[DFT-PBEsol] monoclinic Sr2CdPbTe4 (No. 10) (remark: without LO-TO splitting): highest-frequency Γ mode without LO–TO splitting = 138 cm-1
[AM05] Sc2RuPd (P4/mmm) (remark: doubtful): N(E) within ~0.2 eV of EF = 0.309 states/eV per atom